DFT results

According to HSE06, a Hf dopant on an Al site in CuAu-ordered Ga0.5Al0.5As (alloy with ordered site occupancies) (remark: this method missed its lab check on levels) has a no-phonon line energy for hole trapping by the defect in charge state 0 of 1.45 eV, a reorganisation energy λ for hole capture by a centre of charge 0 of 0.09 eV, a luminescence peak if a centre of charge 0 captures a hole radiatively of 1.36 eV and a full width at half maximum of the emission band at 300 K for hole capture at charge 0 of 0.16 eV.